DFT results

crystal & space group & method & enthalpy of formation [eV atom⁻¹] \\
\hline
Zn₂PtO₄ & No. 13 & DFT-r2SCAN & -1.23 \\